DFT results

r²SCAN gives BiK2Mg4Rb2Sb3 (I4mm) a formation energy from the elements of -0.71 eV atom⁻¹. r2SCAN+SOC gives an Au atom occupying a Sn lattice site in Cu3Sn (P63/mmc) (25% Au-doped) a density of electronic states g(E) within roughly 0.4 eV on either side of the Fermi level of 0.278 states/eV per atom. r²SCAN gives the (010) surface plane of C6Ta5Zr (Cmmm) (13.4-Å-thick slab) a work function φ of 3.62 eV. HSE06 predicts that Al5HfNi (P4/mmm) has a computed bandgap energy of 0.00 eV.